Q: What does r2SCAN+U give for VP2O7 (P21)?
A: The bulk modulus is 71 GPa.

Task: estimate the r²SCAN result for triclinic ZnPO₃F (P-1).
Answer: volume per atom 13.8 Å³ per atom

Task: estimate the r²SCAN result for rhombohedral La₂Rh₃Cu (R-3m).
Answer: E_f -0.64 eV atom⁻¹

Q: What does r²SCAN give for Y5ScRh6 (Cmmm)?
A: The R(450 nm) is 30 %, the R(550 nm) is 44 %, the R(633 nm) is 54 % and the R(650 nm) is 57 %.